DFT results

hybrid DFT (HSE06) run on SrSnS3 in Pnma, #62 finished: calculated band gap E_g = 1.6 eV